Calculated properties

## clean c-TaN(100) with a distorted structure, surface Ta atom (bonded to 5 N, and to N of the adsorbate; 0.5 Å below the adsorbate-free surface's top heavy atom; one of 2 alike) beside intact adsorbed Ta(NMe2)5, surface coverage 0.65 nm⁻²
PBEsol ΔSCF on r2SCAN+rVV10 geometries results
remark: its lab check passed, but had no case like this; the thin slab distorts; the surface is metastable, as it has a lower form; partly dissociated, with a bond stretched by over 18%; the slab is probably too thin, so it may be 0.4 eV off; its calibration, in a metal, may not carry over
Ta 4f7/2 core-level binding energy relative to E_F (calibrated against one experimental peak): 23.69 eV